First-principles data

We ran r²SCAN+rVV10 on La4RhSe2S [#10] and found that its nearest-neighbour La–Rh distance is 2.85 Å, its nearest-neighbour La–S distance is 2.94 Å and its nearest-neighbour La–Se distance is 3.04 Å.
We ran r²SCAN on Sr4Pd3Ge [Pmm2] and found that its nearest-neighbour Pd–Ge distance is 2.51 Å, its dNN(Pd–Pd) is 2.77 Å, its nearest-neighbour Sr–Pd distance is 3.07 Å and its nearest-neighbour Sr–Ge distance is 3.13 Å.
When BiCd2O2(PO4) [Cmc21] is calculated with r²SCAN, the nearest-neighbour P–O distance is 1.54 Å, the nearest-neighbour Bi–O distance is 2.19 Å and the nearest-neighbour Cd–O distance is 2.21 Å.
When ordered RbI0.75Br0.25 [#65] is calculated with r²SCAN+rVV10, the nearest-neighbour Rb–Br distance is 3.51 Å and the nearest-neighbour Rb–I distance is 3.60 Å.
We ran r²SCAN on Sr8PdAu2 [C2/m] and found that its nearest-neighbour Sr–Pd distance is 2.98 Å and its nearest-neighbour Sr–Au distance is 3.16 Å.
When ZnScGaO4 [#160] is calculated with r²SCAN, the nearest-neighbour Ga–O distance is 1.89 Å, the nearest-neighbour Zn–O distance is 1.96 Å and the nearest-neighbour Sc–O distance is 2.13 Å.
We ran r²SCAN on Ba3V2N4 [#74] and found that its nearest-neighbour V–N distance is 1.83 Å and its nearest-neighbour Ba–N distance is 2.77 Å.
We ran r²SCAN on CaSc4In5 [#123] and found that its nearest-neighbour Sc–In distance is 3.08 Å and its nearest-neighbour Ca–In distance is 3.30 Å.
When ScPtGa4 [#63] is calculated with r²SCAN, the nearest-neighbour Pt–Ga distance is 2.48 Å, the dNN(Ga–Ga) is 2.62 Å and the nearest-neighbour Sc–Ga distance is 2.72 Å.
We ran r²SCAN on Ti5Fe4Ni [#123] and found that its nearest-neighbour Ti–Fe distance is 2.53 Å and its nearest-neighbour Ti–Ni distance is 2.60 Å.
When C20H34N4O18U2 [#2] is calculated with r²SCAN+rVV10, the nearest-neighbour H–O distance is 0.99 Å, the nearest-neighbour N–H distance is 1.04 Å, the nearest-neighbour H–C distance is 1.09 Å, the nearest-neighbour C–O distance is 1.24 Å, the nearest-neighbour N–C distance is 1.46 Å and the nearest-neighbour U–O distance is 1.78 Å.
We ran r²SCAN on Sr2Ag5Ga5 [Pmmm] and found that its nearest-neighbour Ag–Ga distance is 2.72 Å and its nearest-neighbour Sr–Ag distance is 3.16 Å.
When InBiPo [#62] is calculated with r²SCAN+rVV10, the nearest-neighbour In–Bi distance is 2.91 Å and the nearest-neighbour In–Po distance is 2.93 Å.
When CuNi9O10 [#2] is calculated with r²SCAN+U, the nearest-neighbour Cu–O distance is 2.01 Å and the nearest-neighbour Ni–O distance is 2.02 Å.
When ordered BaFe2As0.5P1.5 [#38] is calculated with r²SCAN, the nearest-neighbour Fe–P distance is 2.32 Å, the nearest-neighbour Fe–As distance is 2.42 Å, the nearest-neighbour Ba–As distance is 3.32 Å and the nearest-neighbour Ba–P distance is 3.34 Å.
We ran r²SCAN+rVV10 on C16H15NOS [#1] and found that its nearest-neighbour C–H distance is 1.08 Å, its nearest-neighbour C–O distance is 1.23 Å, its dNN(C–C) is 1.35 Å, its nearest-neighbour C–N distance is 1.44 Å and its nearest-neighbour C–S distance is 1.71 Å.
We ran r²SCAN+rVV10 on GdYC2I2 [#8] and found that its dNN(C–C) is 1.32 Å, its nearest-neighbour Y–C distance is 2.34 Å, its nearest-neighbour Gd–C distance is 2.37 Å, its nearest-neighbour Y–I distance is 3.09 Å and its nearest-neighbour Gd–I distance is 3.11 Å.
We ran r²SCAN+rVV10 on BaGdCuSe3 [#63] and found that its nearest-neighbour Cu–Se distance is 2.45 Å, its nearest-neighbour Gd–Se distance is 2.83 Å and its nearest-neighbour Ba–Se distance is 3.23 Å.
When Ca3Hf3MoN8 [#166] is calculated with r²SCAN, the nearest-neighbour Mo–N distance is 2.06 Å, the nearest-neighbour Hf–N distance is 2.20 Å and the nearest-neighbour Ca–N distance is 2.45 Å.
We ran r²SCAN+rVV10 on TlGdSiS4 [#4] and found that its nearest-neighbour Si–S distance is 2.10 Å, its nearest-neighbour Gd–S distance is 2.79 Å and its nearest-neighbour Tl–S distance is 3.19 Å.
We ran r²SCAN on PdGa4 [#114] and found that its nearest-neighbour Pd–Ga distance is 2.60 Å.
When MgHfIrPt [#216] is calculated with r²SCAN, the nearest-neighbour Hf–Ir distance is 2.78 Å, the nearest-neighbour Mg–Ir distance is 2.78 Å and the nearest-neighbour Mg–Pt distance is 2.78 Å.
We ran r²SCAN+rVV10 on K6SnI8 [#225] and found that its nearest-neighbour Sn–I distance is 3.21 Å and its nearest-neighbour K–I distance is 3.48 Å.
We ran r²SCAN+rVV10 on Cs2GeCl6 [Fm-3m] and found that its nearest-neighbour Ge–Cl distance is 2.32 Å and its nearest-neighbour Cs–Cl distance is 3.59 Å.